First-principles data

Crystal & Symmetry & Functional & Result \\
\hline
AgMnPdO₄ & Imma & r2SCAN + SOC & orbital moments (spins along c, Mn) -0.019 μB; orbital moments (spins along b, Mn) -0.001 μB \\
AgCu2MnSe4 & I-42m & r²SCAN & rms displacement at 298 K (Ag, c) 0.171 Å; rms displacement at 298 K (Ag, perpendicular to c) 0.191 Å; rms displacement at 298 K (Cu, c) 0.180 Å; rms displacement at 298 K (Cu, perpendicular to c) 0.147 Å; rms displacement at 298 K (Mn, c) 0.129 Å; rms displacement at 298 K (Mn, perpendicular to c) 0.143 Å \\
Sc₆InSn & P4/mmm & GGA-PBEsol & plasma energy (carriers by spin, majority) 1.9 eV; states at Fermi level (carriers by spin, majority) 0.70 per eV per atom; electron phonon coupling lambda (carriers by spin, majority) 0.49; transport electron phonon coupling (carriers by spin, majority) 0.54; plasma energy (carriers by spin, minority) 2.2 eV; states at Fermi level (carriers by spin, minority) 0.40 per eV per atom \\
La₅Ni & Cmcm & r²SCAN & field gradient Vzz (Ni) 5.67 ×10²¹ V/m²; field gradient's asymmetry (Ni) 0.02; quadrupole coupling size (Ni) 22.2 MHz; highest NQR line (Ni) 11.1 MHz \\